rigid-ion Morse (force field) predicts that MgZn<sub>2</sub>O<sub>3</sub> in C2/m (-1.5% biaxial strain in the (001) plane) has an E(ε) − E(0) of 5.071 meV per atom and an average in-plane normal stress (+ tensile, − compressive) of -6.044 GPa.

r2SCAN predicts that TiRuO<sub>3</sub> in R3c (at 7.5 GPa) has a unit-cell edge length a of 4.807 Å, a cell parameter along the c axis of 14.94 Å, a theoretical density of 6.561 g/cm^3, an average distance from each atom to its closest neighbor of 1.949 Å, a minimum distance from Ti to its nearest neighbors of 1.930 Å and a longest Ti–neighbour distance in the first coordination sphere of 2.086 Å.